DFT results

Calculations on a neutral vacancy on the sulfur sublattice in Pb2SSe (R-3m, rhombohedral) (28-atom host supercell, chemical potentials taken from the elemental phases) with PET-OMat-S (machine-learned potential) yield a formation energy E_f of 2.10 eV.
Calculations on a neutral O vacancy (next to 2 Zr) in HfZrO4 (P-4m2) (24-atom cell, from the pure elements) with r2SCAN meta-GGA (remark: doubtful: it includes the strain energy of another functional's geometry) yield a formation energy E_f of 6.46 eV.